| formula | symmetry | method | formation energy per atom [eV per atom] |
|---|---|---|---|
| IrCo2CuAl2 | P-4m2 | PET-OMat-S (machine-learned potential) | 0.06 |